First-principles data

[HSE06+D3(BJ)] PtTa2S6 (space group C2/m), Br substituting for S (site 2 of 3), 1 in 18: density of states within about 0.4 eV of the Fermi level = 0.097 states/eV per atom
[HSE] Li2 Mg1 O4 Ti1(1 0 0) surface (space group I4̄m2), 6.0 Å thick film: electron affinity = 2.91 eV
[vdW-DF-cx] Ag2 Au1 Sn1 (space group P4/mmm): density of states within about 0.4 eV of the Fermi level = 0.304 states/eV per atom
[GGA-PBEsol] Be1 Hg6 Te7 (space group R3): lattice constant a = 11.91 Å, lattice constant c = 11.03 Å
[GGA-PBEsol] Ni3AuSn6 (space group C2/m): density of states within about 0.4 eV of the Fermi level = 0.379 states/eV per atom
[GGA-PBEsol] Co3 Ni1 Ti2 (space group R3̄m), Mo on the Ti site (Mo_{Ti}), on 1 of 8 sublattice sites: substitution energy = 1.09 eV
[HSE] Al3 Ga2 Ru1 Sc3(101̄0) surface (space group P6̄2m), 22.9 Å thick film: work function = 3.65 eV
[vdW-DF3-opt1] Ir2 O7 Sc2 (space group Fd3̄m), neutral O vacancy (V_{O}) (next to 4 Sc), 44 atoms per supercell: density of states within about 0.4 eV of the Fermi level = 0.554 states/eV per atom